Simulation summary

Q: What does hybrid DFT (HSE06) give for Mg_In in c-In2O3 (In site surrounded by 6 O atoms averaging 2.19 Å away, m_tot(q = 0) = 1 μB, m_tot(q = -1) = 0 μB, q = -1 not in its ground-state configuration) (remark: the same atoms are lower as another defect; the host also self-traps holes; such energies were too low in their lab check)?
A: The vertical photoionization energy (hole release from charge 0) is 2.23 eV.

Task: estimate the DD-r2SCAN result for B on Be's site in wurtzite BeO [P63mc] (net spin 0 μB at charge -3 and 1 μB at charge -4, in a metastable form at charge -4) (remark: the same atoms are lower as another defect; an unsure charge correction; such values missed their lab check).
Answer: vertical photoionization energy (electron release from charge -4) 3.64 eV and vertical emission energy if radiative (hole capture at charge -4) 8.07 eV